First-principles data

At the r2SCAN meta-GGA level, Y₃PdAg₂In₃ intermetallic (P-6) shows a formation energy from the elements of -0.66 eV atom⁻¹.
According to r2SCAN meta-GGA, CsAlSiO₄ (F-43m) has a formation energy from the elements of -2.99 eV atom⁻¹.
At the r2SCAN+rVV10 level, CsCl-type CaPd (Pm-3m) shows a formation energy from the elements of -0.64 eV atom⁻¹.
In the lab, LiHS (phase not stated) shows a formation enthalpy of -254.4 kJ/mol. According to r2SCAN+rVV10, LiHS (lithium hydrosulfide) (Ama2) has a formation energy from the elements of -0.87 eV atom⁻¹.
According to r2SCAN meta-GGA, LaPt₂Ge₂ (lanthanum platinum germanide) (I4/mmm) has a formation energy from the elements of -0.94 eV atom⁻¹.
According to r2SCAN+rVV10, Na₃ErCl₆ (sodium erbium chloride) (P-31c) has a formation energy from the elements of -2.37 eV atom⁻¹.
At the r2SCAN+rVV10 level, Sn₂SiO₄ (Ima2) shows a formation energy from the elements of -2.06 eV atom⁻¹.
At the r2SCAN meta-GGA level, La₂Ir₂Al intermetallic (C2/c) shows a formation energy from the elements of -0.88 eV atom⁻¹.
At the r2SCAN meta-GGA level, LiZnVO₄ (lithium zinc vanadate) (Pna2₁) shows a formation energy from the elements of -2.30 eV atom⁻¹.
According to r2SCAN meta-GGA, AcPd₂Si₂ (actinium palladium silicide) (I4/mmm) has a formation energy from the elements of -0.88 eV atom⁻¹.
According to r2SCAN meta-GGA, Pt₃Ga₅Si (platinum gallium silicide) (P3m1) has a formation energy from the elements of -0.60 eV atom⁻¹.
According to r2SCAN meta-GGA, Ba₂Rh₃Cu intermetallic (R-3m) has a formation energy from the elements of -0.16 eV atom⁻¹.